Calculated properties

Q: What does r2SCAN meta-GGA give for monoclinic Cu2GeS3 (Cc)?
A: The formation energy is -0.41 eV atom⁻¹.
In experiments on Cu2GeS3 (Cc), the formation enthalpy is -226 kJ/mol, or -0.39 eV/atom (298 K, EMF).

Q: What does r2SCAN meta-GGA give for Sr3SnN3 (R-3)?
A: The formation energy is -0.69 eV atom⁻¹.

Q: What does r²SCANh give for Pb3Mg3TeO14P2 (P321, #150)?
A: The formation energy is -2.20 eV atom⁻¹.

Q: What does r2SCAN meta-GGA give for ordered ZrSn0.5Ge1.5 (Pmma, #51)?
A: The formation energy is -0.56 eV atom⁻¹.

Task: estimate the r²SCAN+rVV10 result for CdBeGe2As4 (I-42m, #121).
Answer: formation energy -0.14 eV atom⁻¹

Q: What does r²SCAN+rVV10 give for Ca4SiAs (P4/mmm, #123)?
A: The formation energy is -0.84 eV atom⁻¹.

Q: What does r2SCAN meta-GGA give for HfSr6O8 (Fm-3m, #225)?
A: The formation energy is -3.18 eV atom⁻¹.

Task: estimate the r2SCAN meta-GGA result for SnZrTe (P4/nmm, #129).
Answer: formation energy -0.78 eV atom⁻¹